Calculated properties

RPBE//rev-vdW-DF2 run on the reaction Mo(CH2CHCH2)Cp(CO)2* → MoCp(CO)2* + CH2CHCH2* on Mo(110) precovered with 9.1 CO per nm², 1.75 nm² cell (remark: the barrier may be far too high, as the path may not begin at the reactant's lowest pose; any barrier to entering the layer is left out) finished: apparent activation energy relative to the gas-phase reactant = 2.31 eV